First-principles data

compound & space group & method & BAs–BSb mixing energy (F-43m endmembers as reference) [meV per atom] \\
\hline
B2SbAs & P-4m2 & WC & 59.30 \\